First-principles data

With MACE-MPA-0 (machine-learned potential), we obtain for rock-salt tantalum monocarbide (Fm-3m) (under biaxial strain of -1.6% in the (001) plane) a lowest optical phonon frequency at Γ (imaginary shown as negative) of 440.4 cm-1. Calculations on monoclinic FeCo3Pd3 (Cm) with HSE yield a calculated band gap of 0.0 eV.